tetragonal NaTi$_3$Ru$_3$AlTe (space group I$\bar{4}$m2) by r²SCAN => formation enthalpy -0.81 eV per atom
pyrochlore Pt$_2$In$_2$O$_7$ by r²SCAN => formation enthalpy -1.30 eV per atom